Simulation summary

Sn3SSe2 in P-3m1 was studied in PBEsol, where its calculated energy gap between occupied and unoccupied states equals 0.000 eV.
Ti substituting for In (site 3 of 3) in In5AsSb4 in I-4m2 (20% Ti) was studied in HSE06, where its calculated energy gap between occupied and unoccupied states equals 0.096 eV, its total spin moment per cell equals 0.999 Bohr magnetons and its largest local spin magnetic moment μ_spin equals 0.916 Bohr magnetons.